First-principles data

Within DFT-PBEsol, HfFe2Pd9 (space group P-3m1, #164) (remark: not the ground state) is found to have a mixing energy relative to FePd3 and HfPd3 in the Pm-3m structure of 16.30 meV/atom, a polycrystalline Poisson's ratio ν (Hill average) of 0.326, a longitudinal wave speed cL in a polycrystal of 5.049 km/s, a polycrystalline shear wave velocity of 2.563 km/s and a ΘD (elastic) of 350.2 K.